Calculated properties

compound, space group, case, functional, remark, "rigid work of separation (both faces together, unrelaxed) [J/m²]", peak traction (in rigid separation) [GPa], opening at the peak traction [Å], rigid work of separation per broken bond [eV]
SiO2, P41212, "cleavage on the (001) plane, α-cristobalite structure, cut between atomic planes 0.79 Å apart, with O outermost on both sides", DFT (r2SCAN), not checked against measurements, 6.08, 49.2, 0.45, 4.69